Calculated properties

Formula  Space group  System  Functional  Remark  Result
monoclinic ZrO2  P21/c, #14  Sr_Zr-C_O pair, charge +1, spin 1/2, on the O site with 3 Zr at a mean 2.09 Å, about C1 symmetry, nucleus: Zr with 7 O at 2.02 to 2.42 Å and 1 C at 2.77 Å, 2.77 Å from the atom with the most spin  HSE  this charge is never the stable one  e²qQ/h (⁹¹Zr) -37.8 MHz; η 0.71; site spin magnetisation (Voronoi-cell integration) 0.032 electrons; s-orbital spin population in the atom's PAW sphere 0.001 electrons; Nd↑ − Nd↓ in the atom's PAW sphere 0.020 electrons; f-projected spin magnetization within the atom's PAW sphere 0.001 electrons
adsorbate-free Ge-terminated Si(001) surface with 2×1 periodicity  -  neutral Al atom on Si's site, lateral cell area of 2.36 nm²  rev-vdW-DF2//r²SCAN+rVV10  r2SCAN+rVV10 missed its lab check; may include the trapping of the dopant's carrier  energy of the atom in the second layer relative to the ninth layer -0.44 eV; segregation energy from layer 9 to layer 3 (between dimer rows), negative if favorable -0.32 eV; segregation energy from the ninth to the third atomic layer (under a dimer row), negative if favourable -0.44 eV; fourth-layer segregation energy between the dimer rows, referenced to the ninth layer, negative if favourable -0.23 eV; segregation energy from layer 9 to layer 4 (beneath a dimer row), negative if favorable -0.10 eV; segregation energy from the ninth to the sixth atomic layer, negative if favourable -0.05 eV
Ti3SiC2  P63/mmc  Pd migration by the interstitial mechanism  PBEsol on r²SCAN geometries  not checked against measurements  migration barrier within the (001) plane 0.20 eV; dissolution energy of Pd at the rate-limiting saddle point (reference: bulk palladium) 0.71 eV
alpha-Al2O3  -  V_Al-N_O pair, charge -1, C1 symmetry, local vibrational mode: the only one, mainly a stretch of O-N  r²SCAN  its lab check passed, but had no case like this; may lie within the host's longitudinal optical band  harm. freq. 905 cm⁻¹; localised-mode wavenumber in the harmonic approximation for ¹⁵N rather than ¹⁴N on the defect's N site 899 cm⁻¹
α-cristobalite SiO2(101) with 4.9 single silanols per nm²  -  reaction Sn-O-H* + ZrCl4 → Sn-O-ZrCl3* + HCl (next cycle's ligand exchange; following O-H* + SnCl4 → O-SnCl3* + HCl and then O-SnCl3* + H2O → O-SnCl2(OH)* + HCl and then O-SnCl2(OH)* + H2O → O-SnCl(OH)2* + HCl and then O-SnCl(OH)2* + H2O → O-Sn(OH)3* + HCl; the grafted Sn is bonded to one O and one OH of the surface), 1.63 nm² cell  HSE06-D3(BJ)//r²SCAN+rVV10 with a ωB97M-V cluster correction  not checked against measurements; includes a rearrangement of the surface; the starting surface has a lower form  reactant adsorption energy (negative if bound) -1.97 eV
Ru atom occupying an Hf site in amorphous Hf41Si11N48  -  arithmetic mean over sites  PBEsol on r²SCAN geometries  not checked against measurements; a learned potential made the glass; some hops don't start from their lowest state; sites were chosen for an easy hop of the host's atom  binding energy to a neighboring Hf vacancy (positive = attractive) -0.58 eV
a-HfO2 on monolayer WSe2  -  O atom (bonded to 1 H at 0.97 Å and 3 Hf at 2.10 to 2.67 Å; bonded to the added H; 2.7 Å into the amorphous HfO2 from the interface) at interstitial H (charge +1; 1.7 Å into the amorphous HfO2 from the interface) in a stack  r²SCAN ΔSCF on HSE06+D3(BJ) geometries  atoms' shifts narrowly missed their lab check; one small model of the interface; includes a wider rearrangement of the stack  ΔBE(O 1s) vs. the interior mean of defect-free amorphous HfO2 1.87 eV
MgO  -  V_Mg-Ti_Mg pair, charge +1, spin 1/2, about Cs symmetry, nucleus: O with 6 Mg at 2.08 to 2.14 Å, 2.94 Å from the atom with the most spin, mean of 2 alike  DD-PBE0 on HSE06 geometries  HSE06, which gave the structure, may spread the hole too far  ¹⁷O hyperfine coupling (Axx + Ayy + Azz)/3 -2.52 MHz; A_dip(¹⁷O) (A∥ = A_iso + 2A_dip) -4.20 MHz; electric quadrupole interaction constant eQV_zz/h of O-17 -0.67 MHz; site spin magnetisation (Voronoi-cell integration) 0.022 electrons
the aqueous cleavage of the Si-O bond of Si(OSiH3)(OH)2-OH (a cluster model of SiO2) by F⁻ with NH4⁺  -  3 further explicit waters, etchant at 1 mol/L, its parts already together, associative path  r²SCAN-D4/SMD//B3LYP-D4  this method missed its lab check  G_rel of the product complex (25 °C, reference: infinitely separated reactants) 8.3 kJ mol⁻¹
reaction NiCp2(g) + SiCl4(g) + 3 H2(g) → NiSi(s) + 2 CpH(g) + 4 HCl(g)  -  -  rev-vdW-DF2  this method missed its lab check, putting depositions too far uphill  ΔE_elec of reaction 1.03 eV; free energy change of the reaction at 200 °C, 1 bar of each gas 0.26 eV; free energy change of the reaction at 300 °C, 1 bar of each gas 0.07 eV; free energy change of the reaction at 400 °C, 1 bar of each gas -0.11 eV
indium zinc oxide (amorphous, 1 In per 5 Zn)  -  Zn atom (neighbours O at 1.93, 1.94 and 2.02 Å; H at 1.71 Å; nearest metal Zn at 2.73 Å; 1.71 Å from the defect) at an O vacancy holding one H (charge +1; as H on metal; the missing O was bonded to 4 Zn; nearest metals Zn at 1.9 Å, Zn at 2.0 Å, Zn at 2.1 Å, Zn at 2.1 Å and Zn at 3.5 Å)  HSE06 on r²SCAN geometries  such values missed their lab check; a learned potential made the glass  C_Q (e²qQ/h) of ⁶⁷Zn -16.5 MHz; quadrupole asymmetry parameter η 0.20
o-HfO2  Pca21, #29  Sc_Hf-F_O pair, most favourable atomic arrangement for each defect charge  r²SCAN  not checked against measurements  P_min (q = 0), lowest principal value of the elastic dipole tensor Pij (P > 0 for expansion) -1.9 eV; P2 (q = 0), elastic dipole tensor eigenvalue with P1 ≤ P2 ≤ P3 (positive for expansion) 1.0 eV; largest principal value of the elastic dipole tensor in charge state 0 (positive for lattice expansion) 2.5 eV
reaction IrCl* → Ir* + Cl* on Al/Ir-terminated IrAl(110) precovered with 3.9 I per nm²  -  lateral cell area: 1.02 nm²  harmonic transition-state theory on optB88-vdW//rev-vdW-DF2  the same calculation in rev-vdW-DF2 missed its lab check on clean surfaces' barriers  log10 kf(200 °C) in s⁻¹ 7.5; log10 kf(300 °C) in s⁻¹ 8.5; log10 kf(400 °C) in s⁻¹ 9.1; log10 of the reverse reaction rate per site in s⁻¹ at unit coverages and 300 °C 10.3
zinc-blende ZnS  -  As_Zn  r²SCAN with HSE06 band edges  a charge may not be stable  most positive stable charge state 3 e
interstitial H near the interface of HfO2/SiO2 on Si(110)  -  6.5 Å into the Si from interface 1, the upper (110) face of Si against SiO2, bonded to 2 Si at charge +1, bonded to 1 Si at charge -1, Fermi level at the VBM of Si, against H2 molecules  r²SCAN  one site in one model; not checked against measurements  defect formation energy in charge state +1 1.05 eV; defect formation energy in charge state 0 1.74 eV; defect formation energy in charge state -1 2.18 eV
surface decomposition of Al(CH3)* to Al* + CH3* on the mixed Al/Ru termination of RuAl(110)  -  -  rev-vdW-DF2  this method missed its lab check  ETS − EIS, with the adsorbed reactant as initial state 0.88 eV
gaseous GeBr2  -  name: dibromogermylene  binary-encounter-Bethe (BEB) theory on G0W0 levels//ωB97X-D3(BJ)  not checked against measurements  total electron-impact ionization cross section Q_ion(10 eV) 0.0114 Å²; total electron-impact ionization cross section Q_ion(12 eV) 0.881 Å²; total electron-impact ionization cross section Q_ion(15 eV) 3.28 Å²; total electron-impact ionization cross section Q_ion(20 eV) 6.56 Å²; total electron-impact ionization cross section Q_ion(30 eV) 10.3 Å²; total electron-impact ionization cross section Q_ion(50 eV) 12.5 Å²
GaAs(110) fully covered by OH on the top Ga sites and H on the top As sites, one per site  -  reaction O-H* + InMe3 → O-InMe2* + CH4 (first ligand exchange), lateral cell area of 1.35 nm²  r²SCAN+rVV10  this method missed its lab check on barriers  activation barrier from the adsorbed state 0.71 eV; ETS − E(separated reactants) -0.41 eV; reverse reaction barrier relative to the adsorbed product state 1.55 eV
clean tantalum (110) surface  -  ordered monolayer of the thiol C11H24OS (R-SH → RS* + ½ H2, R = 11-hydroxyundecyl), Γ = 3.72 molecules nm⁻², 2/cell  rev-vdW-DF2  this kind of calculation missed its lab check  molecular layer thickness, taken as the vertical distance from the uncoated surface's top atom to the layer's top atom, H not counted 12.1 angstrom
F-43m GaAs containing 6.9×10²⁰ cm⁻³ of B_Ga defects (3.12% of Ga sites)  -  neutral dopants in a periodic supercell, undoped r2SCAN lattice parameters, without SOC  r²SCAN  not checked against measurements  L-valley energy relative to the conduction band minimum in the undoped host 0.409 eV; conduction valley shift (EL − Ec)_doped − (EL − Ec)_undoped 0.052 eV
SiH2CH3 on CO-precovered (5.7 nm⁻²) Ni-terminated δ-Ni2Si(100), b<a<c  -  lateral cell area: 1.05 nm²  rev-vdW-DF2  this method missed its lab check on clean surfaces; the layer rearranges into a higher form than its reference, and a lower one may exist  E_form (ref. CH4(g), SiH4(g), H2(g)) -0.94 eV; change in adsorption energy relative to the clean surface (positive = weaker binding) 0.81 eV
OH-terminated amorphous InGaZnO4 (6.9 OH nm⁻²)  -  O atom (in C4H11O3Si; bonded to C and Si; accepting an H bond from O) of the adsorbed product of the step O-Si(OEt)3* + H2O → O-Si(OH)(OEt)2* + EtOH (earlier: Si(OEt)4 binds at O-H and loses OEt as EtOH), areal coverage of 0.86 per square nanometer  r²SCAN on r²SCAN+rVV10 geometries  one small patch, and a learned potential made the glass; the surface is metastable, as it has a lower form; the product may have lower forms  Bader charge on O in the ground state -1.39 e; Q_Bader of O (final state, incl. core-hole charge) -0.79 e; Bader electrons gained by the adsorbate upon core-hole creation (overestimates the charge transfer) 0.12
the reaction HCOOH* + F* → HCOO* + HF* on Pt(111)  -  -  RPBE//rev-vdW-DF2  a lower minimum lies just before the saddle; the top lies below the separated reactants or products  barrier height from the separately adsorbed reactants -0.28 eV
Ge4Se3S  P-1, #2  Pt_Ge, ordered alloy, 2i site coordinated by 1 S and 2 Se, mean distance 2.53 Å  DD-RSH-CAM  -  lowest charge state that is stable -2 e
amorphous multicomponent oxide with In, Ga and Zn cations in a mole ratio of 3:2:1  -  O atom (of a hydroxyl; neighbours Ga at 2.07 Å (which has 4 O), In at 2.20 Å (6 O), In at 2.26 Å (7 O); H at 0.979 Å; 0.98 Å from the defect) at interstitial H (charge -1; as a hydroxyl; nearest metals Ga at 2.6 Å, Ga at 2.6 Å, In at 2.6 Å, Ga at 2.6 Å and In at 2.7 Å)  LAK ΔSCF on r²SCAN geometries  a learned potential made the glass; it may ionize in a larger cell; metals trap two of the electrons, and in HSE06 such forms are almost never as stable as charge +1; without the cell's charged background, about 0.2 eV higher per unit of positive charge  EB(O 1s) − ⟨EB(O 1s, defect-free film)⟩ 1.21 eV
H3O⁺-assisted cleavage of the Hf–O bond by HF in water for the HfF3-OHf(OH)3 cluster model of HfO2  -  3 extra explicit H2O, [preassociated etchant] = 1 M, via initial coordination of the entering group to the metal  B3LYP-D4/C-PCM  this method missed its lab check; the metal has fewer neighbors than in many solids, so may react far more easily than its film; the metal may hold too few waters; ωB97M-V's barriers on metals are below measured ones; forms with a further bridge, which can be much lower, were left out  increase in Gibbs energy at 25 °C across the pair of points setting the barrier in ωB97M-V 49.8 kJ mol⁻¹
isolated h-BN monolayer  -  one impact of a neutral 25 eV H atom, incident along the normal, aimed at a point 0.1 Å from the highest B atom, on a line that passes 0.10 Å from B at the top and 1.38 Å from N at the top, slab at 0 K  r²SCAN molecular dynamics  one trajectory, not a mean  final kinetic energy Ek of the atoms left behind after a 142 fs simulation 2.38 eV; potential energy change at the end of the simulation (142 fs) 3.62 eV; energy extracted by the damping forces emulating the rest of the solid over the whole 142 fs run 0.12 eV
GaN  -  P_N-Mn_Ga pair, most favourable atomic arrangement for each defect charge  HSE  not checked against measurements  relaxation volume for q = +2, EF at the VBM 12.7 Å³; relaxation volume ΔV_rel of the +2 charge state, Fermi energy at the conduction band edge 24.9 Å³; dE_f/dε_∥ ((001) biaxial strain, tension positive, charge state +2, EF = E_VBM) -307 meV/%; dE_f/dε (uniaxial stress ∥ [100], tensile ε > 0, q = +2, EF = E_VBM) -104 meV/%
gallium zinc oxide (amorphous, 2 Ga per 1 Zn)  -  O atom (bonded to 2 Ga and 1 Zn; 3.73 Å from the defect) at an O vacancy with one H 2.2 Å away (charge -1; as H on metal; the missing O was bonded to 2 Ga and 1 Zn; the metals nearest to the vacant site are Ga at 1.2 Å, Zn at 1.9 Å, Ga at 2.4 Å, Ga at 2.7 Å and Zn at 3.1 Å)  LAK on r²SCAN geometries  such values missed their lab check; a learned potential made the glass; metals trap two of the electrons  ¹⁷O NMR quadrupolar coupling parameter C_Q 4.73 MHz
planar-constrained hexagonal h-GaN with 4.17% of the cations replaced by Dy  -  cell and ions relaxed to zero stress, single Ga46Dy2N48 SQS cell  r²SCAN+rVV10  not checked against measurements  energy relative to the wurtzite-type (B4) structure 456.7 meV per formula unit
Si-H bond oxidation by peracetic acid (CH3CO3H) together with HF in water, with the Si(SiH3)2F-H cluster representing silicon  -  3 additional explicit water molecules, 1 M preassociated etchant, stepwise oxidation  LC-ωPBE-D3(BJ)/SMD//B3LYP-D4  this method missed its lab check; the change with temperature is unreliable  log10 k (Eyring, per bond, k in s⁻¹, 80 °C, 1 M preassociated etchant) -5.5
glassy Ta2O5  -  reaction Ta-O + HBr → Ta-Br + H-O of one molecule with one Ta-O bond, one bond chosen for a low-lying TS, d(Ta–O) = 2.01 Å, ∠Ta–O–Ta = 100° and 141° from this bond, 5 O on the attacked Ta, 3 Ta on the leaving O  transition-state theory on r²SCAN+rVV10  not checked against measurements; a learned potential made the glass; the search is unsure in glasses with a metal; the attacked bond doesn't fully break; no tunnelling or back reaction  log10 of the first-order rate constant in s⁻¹ at 400 °C for a molecule adjacent to the bond 10.7; log10(r/s⁻¹) for the per-bond rate r at 400 °C and an equilibrium gas pressure of 1 bar 0.3; log10 of the first-order rate constant in s⁻¹ at 900 °C for a molecule adjacent to the bond 11.6; log10(r/s⁻¹) for the per-bond rate r at 900 °C and an equilibrium gas pressure of 1 bar 2.5